N on O's site in amorphous Ga-Zn oxide (Ga:Zn = 2:1), at an O site originally bonded to Ga at 1.85 Å, Ga at 2.03 Å, Zn at 2.12 Å, Zn at 2.15 Å; DD-PBE0 (remark: a learned potential made the glass; not checked against measurements, and a related check on crystals missed; a single hole may be bound too weakly; one site in one model; includes a lasting rearrangement of the glass); donor ionization energy (+/0) 1.62 eV; (+/0) level relative to the valence band maximum 2.55 eV